- calcite-type iron borate, neutral V_B, supercell size: 40 atoms: GGA-PBEsol mean outward NN displacement Δr around the defect 0.250 Å, displacement d_max of the most displaced host atom 0.296 Å
- K2Cu3Ge5O14 (P-1), neutral O vacancy (site 6 of 7), 48-atom cell: r²SCAN mean outward NN displacement Δr around the defect -0.177 Å, displacement d_max of the most displaced host atom 0.640 Å
- HfWC (P31m), neutral V_C (site 2 of 2), supercell size: 27 atoms: r²SCAN mean outward NN displacement Δr around the defect 0.007 Å, displacement d_max of the most displaced host atom 0.036 Å
- Na3InCl6 (R3), neutral In_Na (site 3 of 3), supercell size: 30 atoms: HSE mean outward NN displacement Δr around the defect 0.233 Å, displacement d_max of the most displaced host atom 0.409 Å
- CaPtAs (P-6m2), neutral Pt-on-As antisite (site 2 of 2), 36-atom cell: r²SCAN mean outward NN displacement Δr around the defect 0.150 Å, displacement d_max of the most displaced host atom 0.152 Å
- Sn4SeTe3 (P2/c), neutral Sn_Se, supercell size: 32 atoms: r²SCAN mean outward NN displacement Δr around the defect -0.041 Å
- SrAgIn2 (Cmcm), neutral In_Sr, supercell size: 32 atoms: r²SCAN mean outward NN displacement Δr around the defect -0.048 Å, displacement d_max of the most displaced host atom 0.175 Å
- MnFeSi (P3m1), neutral Si_Mn (14-fold site), supercell size: 36 atoms: r²SCAN (remark: not the ground state; doubtful) mean outward NN displacement Δr around the defect -0.006 Å, displacement d_max of the most displaced host atom 0.060 Å
- MgPt4PdSb (P4/mmm), neutral Pd_Mg, supercell size: 28 atoms: r²SCAN mean outward NN displacement Δr around the defect -0.010 Å, displacement d_max of the most displaced host atom 0.015 Å
- MgRuCo2C (P4/mmm), neutral V_Mg, supercell size: 30 atoms: GGA-PBEsol mean outward NN displacement Δr around the defect -0.059 Å, displacement d_max of the most displaced host atom 0.184 Å
- In7AlP4As4 (Pm), neutral In vacancy (site 5 of 7), 32-atom cell: r²SCAN mean outward NN displacement Δr around the defect -0.228 Å, displacement d_max of the most displaced host atom 0.385 Å
- keutschite (AgCu2AsS4), neutral S_As, supercell size: 40 atoms: r²SCAN mean outward NN displacement Δr around the defect 0.043 Å, displacement d_max of the most displaced host atom 0.104 Å